Computed values

Calculations on S diffusion along the coincidence interface of Cu(111) with Si-terminated 3C-SiC(111) (13:9 heterointerface supercell, azimuthal angle 13.9°, misfit strain of -1.4% and -1.4% accommodated in SiC) with r2SCAN (remark: this method missed its lab check; an idealized interface) yield a vacancy-mediated migration barrier of substitutional S on Cu sites along [-101], as an S–vacancy pair of 1.38 eV and a vacancy-mediated migration barrier of substitutional S on Cu sites along [1-21], as an S–vacancy pair of 1.38 eV.